Calculated properties

compound; space group; system; functional; remark; energy of substitution [eV]
PdZrSi; Pnma; In_Pd defect, 1/8 substitution; PBEsol; -; 2.4
fluorite-type PtSn2; Fm-3m; W substituting for Sn, 1 in 16; HSE06; doubtful: it includes the strain energy of another functional's geometry; 2.7
BeCdSn2As4; I-42m; Mg substituting for Be, 1 in 5; r2SCAN+D3(BJ); -; -0.4
Al₂CrTi₃C₂; P3m1; Zr_Ti defect (site 3 of 3), 1/12 substitution; HSE06; -; 0.6
AgNa₄Cl₅; C2/m; Se_Cl defect (site 2 of 3), 1/15 substitution; r²SCAN; -; 3.5
Tl3ClBr2; C2/m; I substituting for Cl, 1 in 5; r²SCAN; -; 0.6
MoTa₇; C2/m; Hf_Ta defect (next to 8 Ta), 1/28 substitution; PBEsol; -; 0.4
Zn₇AuPt₂; P3m1; Ni_Pt defect (8-fold site), 1/6 substitution; r2SCAN-L; doubtful: it includes the strain energy of another functional's geometry; 1.4
BeSe; P3̄m1; S_Se defect, 1/18 substitution; r2SCAN+D3(BJ); -; -0.6
CuY₄SeS₂; P2/m; Ta_Y defect (next to 2 Cu, 3 S and 1 Se), 1/16 substitution; rev-vdW-DF2; doubtful: it includes the strain energy of another functional's geometry; 3.0
Sn₂GeS₂Se₄; C2/m; substitutional vanadium impurity at the Sn site, 1/6 substitution; HSE06+D3(BJ); doubtful: it includes the strain energy of another functional's geometry; -0.1
LiTiP2O7; P21; Si substituting for P (site 2 of 2), 1 in 8; vdW-DF-C09; doubtful: it includes the strain energy of another functional's geometry; -3.0
MoTi₄C₅; R3̄m; Si_C defect (site 1 of 3), 1/20 substitution; MACE-MPA-0 (machine-learned potential); -; 3.1
Y3AlO6; Cmc21; Co substituting for Al, 1 in 4; PBEsol; doubtful: the cell isn't fully relaxed; 5.8
PdSi₂P₃; Imm2; C_P defect (next to 2 Pd and 2 Si), 1/15 substitution; r²SCAN; -; 1.8
La2BiO2; I4/mmm; V substituting for La, 1 in 10; mBEEF; doubtful: it includes the strain energy of another functional's geometry; 4.3